Calculated properties

optB88-vdW//rev-vdW-DF2 gives CH3N(C)CH2C(CH2)O on Ni(111) (remark: the same calculation in rev-vdW-DF2 missed its lab check) an E_f (vs. CH4(g), NH3(g), H2O(g), H2(g)) of 4.90 eV.